Q: What does PBEsol give for Cu5Ir in R32 (under biaxial strain of -2.25% in the (10-10) plane)?
A: The density of electronic states g(E) within roughly 0.2 eV on either side of the Fermi level is 0.469 states/eV per atom, the strain energy is 9.762 meV per atom and the mean in-plane stress σ∥ (positive = tensile) is -5.532 GPa.

Q: What does PBEsol give for PbPd2 in P63/mmc?
A: The volume per atom is 17 A^3/atom.

Q: What does N12 give for Zn2HgCdS4 in Aem2?
A: The formation energy from the elements is -0.5 eV per atom.

Task: estimate the mBEEF result for Ti8GaC4 in I4/m.
Answer: calculated VBM–CBM gap 0.0 eV

Q: What does ωB97X give for HSbSe2 in C2/m?
A: The calculated VBM–CBM gap is 5.4 eV.

Q: What does PET-OMat-S (machine-learned potential) give for Ga2Ta5C3 in R-3m?
A: The elastic constant C44 is 142.2 GPa, the VRH Poisson's ratio is 0.265, the longitudinal wave velocity of the polycrystalline aggregate is 5.253 km s⁻¹, the transverse elastic wave velocity in the polycrystal is 2.972 km s⁻¹ and the Debye temperature from elastic wave velocities is 410.0 K.

Q: What does rev-vdW-DF2 give for MnV3Se8 in R-3m (remark: not the ground state)?
A: The formation energy from the elements is -0.6 eV per atom.

Q: What does PBEsol give for K2I3BrF2 in I4mm (remark: doubtful)?
A: The total (electronic + ionic) dielectric constant is 14.